DFT (PBEsol) gives a PtTe(10-10) slab [P6$_3$/mmc, hexagonal] (11.0 Å slab) a WF of 4.66 eV. HSE06 hybrid DFT gives an Ag$_4$Cu$_3$Al(11-20) slab [R3m, rhombohedral] (4.2 Å slab) a WF of 4.34 eV. r²SCAN+SOC predicts that the (111) surface of Fr2TaCl6 [Fm-3m] (18.0 Å film) has a WF of 3.21 eV. PBEsol+SOC predicts that a UV$_2$O$_6$(11-20) slab [P-31m, trigonal] (4.9 Å slab) (remark: doubtful) has a WF of 4.82 eV. WC predicts that a Ti$_3$Ru$_3$Ni$_2$Al$_2$(010) slab [Amm2, orthorhombic] (6.2 Å slab) has a WF of 4.24 eV. N12 gives a PdRhSe$_3$(10-10) slab [R-3, rhombohedral] (7.3 Å slab) a WF of 4.83 eV. r²SCAN+SOC predicts that a TaNbWRu(110) slab [F-43m, cubic] (4.5 Å slab) has a WF of 4.43 eV. optB88-vdW predicts that the (010) surface of SrAgCrTe3 [P21/m] (8.4 Å film) has a WF of 4.39 eV.